First-principles data

CeCoGe in P4/nmm was studied in r2SCAN meta-GGA, where its formation energy equals -0.58 eV/atom.

Within r2SCAN meta-GGA, CuCd2GaSe4 in I-42m is found to have a formation energy of -0.65 eV/atom.

scheelite-type sodium dysprosium double tungstate in #82 was studied in r2SCAN meta-GGA, where its formation energy equals -2.75 eV/atom.

Ba4Mo3O10 in #139 was studied in HSE06 hybrid DFT, where its formation energy equals -2.46 eV/atom.

Within r2SCAN+rVV10, rocksalt PaAs is found to have a formation energy of -1.19 eV/atom.

γ-molybdenum monocarbide in #187 was studied in r2SCAN meta-GGA, where its formation energy equals -0.16 eV/atom. In the lab, MoC (P-6m2) shows a formation enthalpy of -8.4 kJ/mol (simple hexagonal, 298 K).

HgInAsSe in R3m was studied in r2SCAN meta-GGA, where its formation energy equals -0.35 eV/atom.

chalcopyrite CdSiSb2 was studied in r2SCAN+rVV10, where its formation energy equals 0.04 eV/atom.

Within r2SCAN meta-GGA, HfZr3O in #146 is found to have a formation energy of -1.22 eV/atom.

Within r2SCAN meta-GGA, CaB5O7F3 in Cmc21 is found to have a formation energy of -2.94 eV/atom.

LuPtGa5 in P4/mmm was studied in r2SCAN meta-GGA, where its formation energy equals -0.56 eV/atom.

Ba2InAlO5 in P63/mmc was studied in r2SCAN meta-GGA, where its formation energy equals -2.79 eV/atom.

Cu2HgSnTe2Se2 in C2 was studied in r2SCAN meta-GGA, where its formation energy equals -0.25 eV/atom.

Within r2SCAN meta-GGA, silver metaniobate in #12 is found to have a formation energy of -2.10 eV/atom.

Within vdW-DF3-opt2, TiTe5 in #63 is found to have a formation energy of -0.35 eV/atom.

hafnium carbodiimide in #60 was studied in r2SCAN meta-GGA, where its formation energy equals -0.63 eV/atom.

Within r2SCAN+rVV10, Cd2Zn3S5 in #160 is found to have a formation energy of -0.87 eV/atom.

Within r2SCAN+rVV10, Mg2CdTeSe2 in #156 is found to have a formation energy of -1.05 eV/atom.

Within r2SCANh, Mg8Cd15GeS24 in #1 is found to have a formation energy of -1.08 eV/atom.

LiMnI3 in #148 was studied in r2SCAN+U+rVV10, where its formation energy equals -1.02 eV/atom.

Within r2SCAN+rVV10, AgTe5 in #63 is found to have a formation energy of 0.00 eV/atom.

Within r2SCAN meta-GGA, Sr2Pt2Al in #15 is found to have a formation energy of -0.98 eV/atom.

Within r2SCANh, MgZn11Mo12O48 in #5 is found to have a formation energy of -2.01 eV/atom.

BaLa17Sc6O36 in #1 was studied in r2SCAN meta-GGA, where its formation energy equals -3.64 eV/atom.